Simulation summary

crystal; case; theory; mean distance from B to 3 C neighbours (for the defect's B) [Å]
4H-silicon carbide; Cl–B defect pair (ClC–BSi), 4H host, defect with charge +2 and Cs point-group symmetry; RPBE at r2SCAN's lattice; 1.641